pristine copper (111) substrate, Sn atom (bonded to 3 Cu of the surface) of reacted SnI4 (split into I2Sn (on Cu) and 2 × I (on Cu)), surface coverage 1.14 nm⁻² by r2SCAN on r2SCAN+rVV10 geometries (remark: other products may be lower) → Bader charge of Sn (ground state) 0.65 e, Bader charge of Sn (with the core hole, counting its charge) 0.43 e, adsorbate's gain of Bader electrons with the core hole (which overstates the charge transfer) 1.12
non-crystalline SiO2 carrying 4.1 Si-CH3 terminations per nm² of surface, Sn atom (in a molecule with no bond to the surface; bonded to 4 N) of intact adsorbed Sn(NMe2)4, surface coverage 0.69 nm⁻² by r2SCAN on r2SCAN+rVV10 geometries (remark: one small patch, and a learned potential made the glass) → Bader charge of Sn (ground state) 2.12 e, Bader charge of Sn (with the core hole, counting its charge) 2.33 e, adsorbate's gain of Bader electrons with the core hole (which overstates the charge transfer) 0.06
GaP in F-43m, Sn on P's site at the antiphase boundary on (110), after sliding sideways from the ideal structure, charge -1 by r2SCAN (VASP) → Bader charge of Sn (on the site nearest the fault plane) 0.1 e, shortest Sn-P distance (on the site nearest the fault plane) 2.493 Å, displacement of Sn off its site (on the site nearest the fault plane) 0.05 Å, Bader charge of Sn (far from the fault) -0.1 e, shortest Sn-Ga distance (far from the fault) 2.499 Å, displacement of Sn off its site (far from the fault) 0.01 Å
rutile SnO2 in P42/mnm, Mo on Sn's site, charge +2, atom: Sn with 6 O at 2.02 to 2.18 Å, 3.2 Å from the defect by r2SCAN → Bader charge of Sn (ground state) 2.57 e, change in the Bader charge of Sn (from the perfect crystal) -0.01 e
gaseous tetramethyltin (SnMe4), Sn atom (bonded to 4 C), gas phase, single molecule by r2SCAN on r2SCAN+rVV10 geometries → Bader charge of Sn (ground state) 1.54 e, Bader charge of Sn (with the core hole, counting its charge) 1.64 e